Simulation summary

Calculations on MnTiVSe$_2$S$_2$ (space group Cm, #8) with DFT-r2SCAN yield a quadrupole coupling size (Ti) of 15.4 MHz, a highest NQR line (Ti) of 3.30 MHz, a field gradient Vzz (V) of -1.53 ×10²¹ V/m², a field gradient's asymmetry (V) of 0.60, a quadrupole coupling size (V) of 1.93 MHz and a highest NQR line (V) of 0.398 MHz. Calculations on NiPd$_3$Ge$_2$ (space group Ibam, #72) with DFT-r2SCAN yield a quadrupole coupling size (Ge) of 26.5 MHz and a highest NQR line (Ge) of 4.41 MHz. With DFT-r2SCAN, we obtain for CaPd$_4$Zn$_2$ (space group Fmmm, #69) a quadrupole coupling size (Zn) of 17.2 MHz and a highest NQR line (Zn) of 5.15 MHz. With r²SCAN+U, we obtain for CsNpTaO6 (space group Imma) a quadrupole coupling size (Ta) of 1600 MHz and a highest NQR line (Ta) of 343 MHz. Calculations on LaPd$_3$Ga$_4$ (space group P4/mmm, #123) with DFT-r2SCAN yield a quadrupole coupling size (Ga) of 13.3 MHz and a highest NQR line (Ga) of 7.19 MHz. Calculations on CaBi2O5 (space group Cmcm) with DFT-r2SCAN yield a quadrupole coupling size (Bi) of 192 MHz and a highest NQR line (Bi) of 31.4 MHz. Calculations on Ca2LuSbO6 (space group R-3) with DFT-r2SCAN yield a quadrupole coupling size (Lu) of 935 MHz, a highest NQR line (Lu) of 200 MHz, a field gradient Vzz (Sb) of -1.16 ×10²¹ V/m², a field gradient's asymmetry (Sb) of 0.00, a quadrupole coupling size (Sb) of 15.2 MHz and a highest NQR line (Sb) of 4.57 MHz. With r²SCAN+rVV10, we obtain for RbMnThS$_3$ (space group Cmcm, #63) a quadrupole coupling size (Mn) of 43.6 MHz, a highest NQR line (Mn) of 11.7 MHz, a field gradient Vzz (Th) of 18.7 ×10²¹ V/m², a field gradient's asymmetry (Th) of 0.58, a quadrupole coupling size (Th) of 1409 MHz and a highest NQR line (Th) of 399 MHz.